Computed values

Compound & Case & Method & Remark & Ru 3d5/2 chemical shift referenced to the substrate's own Ru 3d5/2 line [eV] \\
\hline
clean (110) surface of RuAl & surface Ru atom (bonded to 6 Al and 4 Ru, and to Cl and W of the adsorbate; 0.2 Å above the adsorbate-free surface's top heavy atom; one of 2 alike) beside intact adsorbed WOCl4, surface coverage 1.00 nm⁻² & PBEsol ΔSCF on r2SCAN+rVV10 geometries & its lab check passed, but had no case like this; at best metastable, as a reacted form is lower & 0.26 \\